{"compound": "Cd4HgS3Te2", "space_group": "R3m", "method": "DFT (PBEsol)", "shear modulus (Hill average) [GPa]": 14.96, "Young's modulus (Hill average) [GPa]": 40.82, "elastic constant C11 [GPa]": 74.66, "elastic constant C12 [GPa]": 39.87, "elastic constant C13 [GPa]": 35.04, "elastic constant C33 [GPa]": 82.26}
{"compound": "InGa3Ge4O14", "space_group": "R-3m", "method": "DFT (PBEsol)", "shear modulus (Hill average) [GPa]": 68.63, "Young's modulus (Hill average) [GPa]": 186.3, "highest zone-centre vibration of the computed cell [cm⁻¹]": 870.1, "Poisson's ratio (Hill average)": 0.357, "longitudinal speed of sound in a polycrystal [km/s]": 6.942, "transverse speed of sound in a polycrystal [km/s]": 3.272}